DFT results

## Ba3Y (space group Cmmm, orthorhombic)
MS1 results
volume: 53 Å³ per atom

## TaOs2In (space group Fm-3m)
r2SCAN results
volume: 16 Å³ per atom